SiO2 on Si(001), model 3, Si dangling bond (backed by three Si, a centre of the Pb family) with Sb in place of the Si near the interface, at a depth of 0.9 Å in the Si from interface 1 by hybrid DFT (HSE06) (remark: one site in one model; not checked against measurements) → passivation reaction energy (negative if exothermic) exchanging atoms with rhombohedral Sb and Si (Fermi level at mid-gap of Si) -0.94 eV